Calculated properties

[LDA] Ga2In2As3Sb (#38): volume = 26.5 Å³/atom
[HSE06] Mn2InAl (P4/mmm), on the lattice of Mn2InGa: density of states within about 0.2 eV of the Fermi level = 0.363 states/eV per atom, spin polarisation near the Fermi level = -16.11 %, largest spin moment on one atom = 4.314 μB